Fm-3m NdTe(100) on F-43m InAs(110) / r²SCAN+rVV10 with HSE06 band edges (remark: this method failed a lab check: a barrier's change between two metals on one substrate; 4f levels left out) / n-type Schottky barrier height -0.63 eV / p-type Schottky barrier height 0.92 eV
Zr5Al3C(10-10) deposited on AgScO2(0001) / r²SCAN+rVV10 with HSE06 band edges (remark: this method failed a lab check: a barrier's change between two metals on one substrate) / n-type Schottky barrier height 0.88 eV / p-type Schottky barrier height 2.64 eV
Pb(111) on ZrO2(101) (tetragonal zirconia structure) / r²SCAN+rVV10 with HSE06 band edges / n-type Schottky barrier height 1.30 eV
Yb on top of InP(110) / r²SCAN with HSE06 band edges (remark: this method failed a lab check: a barrier's change between two contacts on one III–V crystal; this method failed a lab check: a barrier's change between two nitrides or other such compounds on Si or Ge) / n-type Schottky barrier height 0.05 eV / p-type Schottky barrier height 1.29 eV
CuAl(11-2) deposited on HfSiO4(101) / r²SCAN+rVV10 with HSE06 band edges (remark: this method failed a lab check: a barrier's change between two metals on one substrate) / n-type Schottky barrier height 2.58 eV / p-type Schottky barrier height 4.71 eV
amorphous AlLuO3 on SiGe / r²SCAN with hybrid band edges (remark: a learned potential made the glass; this method failed its lab check) / conduction band offset (AlLuO3 relative to SiGe) 2.439 eV / valence band offset (barrier for holes) 3.077 eV
W on top of InGaP2(001) / r²SCAN with HSE06 band edges (remark: this method failed a lab check: a barrier's change between two contacts on one III–V crystal; this method failed a lab check: a barrier's change between two nitrides or other such compounds on Si or Ge) / n-type Schottky barrier height 0.84 eV / p-type Schottky barrier height 0.89 eV
In(001)–SnSe monolayer interface / r²SCAN+rVV10 with HSE06 band edges (remark: this method failed a lab check: a barrier's change between two contacts, against spectra) / n-type Schottky barrier height 0.593 eV / p-type Schottky barrier height 0.952 eV
MgCu2(100) deposited on Ba4Sb2O(001) / r²SCAN+rVV10 with HSE06 band edges (remark: this method failed a lab check: a barrier's change between two metals on one substrate) / n-type Schottky barrier height 0.03 eV / p-type Schottky barrier height 0.93 eV
ZrSi2 on top of Si(001), with Er segregated at the interface / r²SCAN with HSE06 band edges (remark: this method failed its lab check; 4f levels left out) / n-type Schottky barrier height 0.36 eV / p-type Schottky barrier height 0.76 eV
Zr5Si3 on top of Si(110) / r²SCAN with HSE06 band edges (remark: this method failed its lab check) / n-type Schottky barrier height 0.31 eV / p-type Schottky barrier height 0.81 eV
Au(110) deposited on GaF3(10-14) / r²SCAN+rVV10 with HSE06 band edges (remark: this method failed a lab check: a barrier's change between two metals on one substrate) / n-type Schottky barrier height 1.90 eV / p-type Schottky barrier height 5.86 eV
Pd_Ti at the TiSi(111)/Si(001) interface, 1.12×10¹⁴ atoms/cm² / r2SCAN (remark: another sort of site lies lower; an idealized interface; this method failed its lab check) / Schottky barrier height for electrons 0.42 eV / p-type SBH 0.36 eV
Nb5Se4(110) deposited on monoclinic HfO2(10-1) / r²SCAN+rVV10 with HSE06 band edges (remark: this method failed a lab check: a barrier's change between two metals on one substrate) / n-type Schottky barrier height 1.85 eV / p-type Schottky barrier height 3.82 eV
MgSiN2(010)–Mo(110) interface / r²SCAN+rVV10 with HSE06 band edges / n-type Schottky barrier height 2.75 eV
HfN(100)–SnO monolayer interface / r²SCAN+rVV10 with HSE06 band edges (remark: this method failed a lab check: a barrier's change between two contacts, against spectra) / n-type Schottky barrier height 1.334 eV / p-type Schottky barrier height 2.654 eV
CoSi2(111)–PdS2 monolayer interface / r²SCAN+rVV10 with HSE06 band edges (remark: the sheet didn't stay whole; this method failed a lab check: a barrier's change between two contacts, against spectra) / n-type Schottky barrier height 0.781 eV / p-type Schottky barrier height 1.456 eV
OsB2 on top of diamond(001) / r²SCAN with HSE06 band edges (remark: this method failed its lab check) / n-type Schottky barrier height 4.57 eV / p-type Schottky barrier height 0.73 eV
YC2 on c-BN(110) / r²SCAN with HSE06 band edges (remark: this method failed its lab check) / n-type Schottky barrier height 2.54 eV / p-type Schottky barrier height 3.25 eV
ZrC on top of InP(001) / r²SCAN with HSE06 band edges (remark: this method failed a lab check: a barrier's change between two contacts on one III–V crystal; this method failed a lab check: a barrier's change between two nitrides or other such compounds on Si or Ge) / n-type Schottky barrier height -0.12 eV / p-type Schottky barrier height 1.45 eV
MgTiO3(0001)–Ni(001) interface / r²SCAN+rVV10 with HSE06 band edges / n-type Schottky barrier height 1.86 eV
ZrGe(110) deposited on ZnSe(110) / r²SCAN+rVV10 with HSE06 band edges (remark: this method failed a lab check: a barrier's change between two metals on one substrate) / n-type Schottky barrier height 1.09 eV / p-type Schottky barrier height 1.25 eV
Pm-3m RuAl(110) on P63/mmc MoSe2(0001) / r²SCAN+rVV10 with HSE06 band edges (remark: this method failed a lab check: a barrier's change between two metals on one substrate) / n-type Schottky barrier height 0.58 eV / p-type Schottky barrier height 0.82 eV
Bi on top of N-terminated diamond(110) / r²SCAN with HSE06 band edges (remark: this method failed its lab check) / n-type Schottky barrier height 1.69 eV / p-type Schottky barrier height 3.61 eV